First-principles data

With GFN1-xTB (tight binding), we obtain for InAl<sub>2</sub>P<sub>2</sub>As (P3m1) (remark: without LO-TO splitting) a maximum zone-center phonon frequency (no LO-TO splitting) of 378 1/cm.